[SCAN] CrCdTe₂ [R3m, No. 160]: net magnetization = 1.00 μB/atom
[MS2] CaCdF4 [P4/mmm], +1.6% biaxial strain in the (100) plane: m_h* (harmonic average over directions) = 2.041 m_e